DFT results

Q: What does GFN1-xTB (tight binding) give for PbSi₅N₈ (R3̄m) (-0.75% biaxial strain in the (0001) plane)?
A: The volume is 10 Å³ per atom.